amorphous phase of InGaZnO4 (270 K/ps quench), In atom (neighbours O at 2.07, 2.13, 2.19, 2.20, 2.20 and 2.45 Å; nearest metal Zn at 2.93 Å; 4.3 Å from the defect) at interstitial H (charge 0; as H on metal; nearest metals Zn at 1.8 Å, Zn at 2.0 Å, In at 2.3 Å, Ga at 2.7 Å and Ga at 3.1 Å) by HSE06 on r2SCAN geometries (remark: a learned potential made the glass; this form is never the stable one in HSE06) → integrated s spin density within the atom's PAW sphere -0.002 electrons, spin-up minus spin-down p occupancy of the atom's PAW sphere 0.000 electrons, d component of the site-projected spin magnetisation (PAW sphere) 0.003 electrons